Calculated properties

Calculations on siloxane-bridged α-quartz SiO$_{2}$(0001) with 7.0 HCl/nm² adsorbed on the bare surface (1.44 nm² surface cell) with r2SCAN+rVV10 (remark: a rebuilt layer, which a real surface needn't reach) yield a mean net atomic charge (Bader) before modification, surface Si that gains 1 added Cl neighbours of 3.35 e, a mean atoms-in-molecules (AIM) Bader charge after the modification for surface Si having 1 added Cl in its coordination shell of 3.29 e, a pre-modification average Si–O back-bond distance (bonds that remain unbroken) at surface Si sites that bind 1 added Cl of 1.606 Å and a mean interatomic distance along intact Si–O back bonds in the modified surface, for surface Si binding 1 added Cl of 1.608 Å.
Calculations on gas-phase C$_{2}$H$_{3}$F fragmenting into C$_{2}$H$_{3}$ and atomic fluorine (parent molecule: fluoroethylene) with r2SCAN-D4//ωB97X-D3(BJ) (remark: not checked against measurements) yield a BDE(0 K) of 5.18 eV.
Calculations on α-W (r2SCAN-optimized geometry) with LAK yield a ρλ at constant λ of 10.2 ×10⁻¹⁶ Ω m².
Calculations on the reaction Si-O + HF → Si-F + H-O of one molecule with one Si-O bond in vitreous Hf$_{2}$Si$_{2}$O$_{5}$N$_{2}$ (at one 1.6 Å bond picked for a low transition state, with the attacked Si bonded to 3 O and 1 N, and the leaving O to 1 Si and 1 Hf at an angle of 137° to the bond) with r2SCAN on r2SCAN+rVV10 geometries (remark: not checked against measurements; a learned potential made the glass; other bonds change too; the search is unsure in glasses with a metal) yield an energy of the molecular precursor state relative to the gas-phase molecule plus the empty glass of -0.39 eV.
Calculations on gaseous BMeF (name: fluoro(methyl)boron) with ωB97M-V without VV10//ωB97X-D3(BJ) yield a total dipole moment of 1.45 D.
With HSE06 ΔSCF on r2SCAN geometries, we obtain for an In atom (with a share of the trapped electrons; neighbours O at 2.08, 2.10 and 2.15 Å; nearest metal In at 2.86 Å; 1.48 Å from the defect) at an O vacancy (charge 0; the missing O was bonded to 3 In; nearest metals In at 1.5 Å, In at 1.9 Å, In at 2.9 Å, In at 3.5 Å and In at 3.7 Å) in a-InGaZnO (In:Ga:Zn = 4:1:1) (remark: not checked against measurements; a learned potential made the glass; the structure isn't a minimum in HSE06) a core-electron binding energy shift ΔCEBE of In 3d from the In mean in the defect-free film of -0.50 eV.
With HSE06 on r2SCAN geometries (VASP), we obtain for the H interstitial at SF(4,1) on (0001) in SiC (space group P6$_{3}$mc) (4H crystal, Zhdanov numbers ordered toward the Si face, Q = +1, vs. the same defect at its minimum-energy bulk position on the energetically favored side of the polar fault) (remark: not checked against measurements; uncertain by about 0.005 eV from the potential step across the fault) a relative defect energy ΔE at a site neighbouring 1 C, 1.7 Å from the fault mid-plane on the anion-face side of 0.056 eV and a relative defect energy ΔE at a site neighbouring 1 C, 3.5 Å from the fault mid-plane on the anion-face side of 0.004 eV.
With PBE0-D3(BJ)//ωB97X-D3(BJ), we obtain for the gas-phase dissociative ionization e⁻ + TaCl2 → TaCl + Cl⁺ + 2 e⁻ (remark: not checked against measurements; includes a large, rough spin-orbit shift; a ground state's spin is unsure) a thermodynamic threshold (T = 0 K) of 18.25 eV.